Computed values

| crystal | symmetry | case | theory | result |
|---|---|---|---|---|
| Ca$_{3}$AuAl$_{3}$Ge$_{2}$ | P31m | neutral Ge antisite on the Al site (Ge$_{\mathrm{Al}}$), periodic cell with 27 atoms | r²SCAN | density of states within about 0.4 eV of the Fermi level 0.213 states/eV per atom |
| NiCu$_{3}$ | P4/mmm | neutral vacancy on the Ni sublattice (V$_{\mathrm{Ni}}$), periodic cell with 32 atoms | BEEF-vdW | density of states within about 0.4 eV of the Fermi level 0.646 states/eV per atom; spin polarisation near the Fermi level -8.79 %; net spin moment of the cell 0.739 μB; largest spin moment on one atom 0.247 μB |
| palladium ditelluride | P$\bar{3}$m1 | - | LDA | density of states within about 0.4 eV of the Fermi level 0.500 states/eV per atom |
| Sc$_{5}$CSe$_{4}$ | I4/m | - | r2SCAN+SOC | density of states within about 0.4 eV of the Fermi level 0.466 states/eV per atom |
| Pt$_{2}$CuAl | P4/mmm | substitutional Sb on the Cu site (Sb$_{\mathrm{Cu}}$), 1 out of 8 | HSE06 | density of states within about 0.4 eV of the Fermi level 0.207 states/eV per atom |
| Sc$_{3}$ZnAl$_{3}$Si$_{2}$ | P$\bar{6}$2m | - | r²SCAN | density of states within about 0.4 eV of the Fermi level 0.446 states/eV per atom |
| NbRhSi | Pnma | substitutional Pt on the Rh site (Pt$_{\mathrm{Rh}}$), 1 out of 8 | PBEsol | density of states within about 0.4 eV of the Fermi level 0.420 states/eV per atom |
| Ca$_{3}$Mg$_{3}$Pd$_{5}$AuGa$_{6}$ | P31m | middle dopant pair | r²SCAN | density of states within about 0.4 eV of the Fermi level 0.380 states/eV per atom |
| La4Ga3Sn | Pmm2 | Cd substituting for Ga (site 1 of 3), 1 in 12 | PBEsol | density of states within about 0.4 eV of the Fermi level 1.037 states/eV per atom |
| Ca$_{3}$Ru$_{4}$Ge$_{4}$ | I$\bar{4}$3m | substitutional Zn on the Ge site (Zn$_{\mathrm{Ge}}$), 1 out of 12 | HSE06 | density of states within about 0.4 eV of the Fermi level 0.383 states/eV per atom |
| InGa$_{3}$N$_{2}$Sb$_{2}$ | R3m | neutral Sb antisite on the In site (Sb$_{\mathrm{In}}$), periodic cell with 32 atoms | PBEsol | density of states within about 0.4 eV of the Fermi level 0.264 states/eV per atom |
| NpSi$_{3}$ | P4/mmm | substitutional Ti on the Np site (Ti$_{\mathrm{Np}}$), 1 out of 8 | HSE06 | density of states within about 0.4 eV of the Fermi level 0.407 states/eV per atom; spin polarisation near the Fermi level 6.27 %; net spin moment of the cell 2.948 μB; largest spin moment on one atom 3.149 μB |